Simulation summary

crystal, space group, system, functional, AFM transition temperature T_N from linear-response Jij [K]
Li5Ni3O8, Cm, transition: Néel, "r²SCAN linear response, Monte Carlo", 121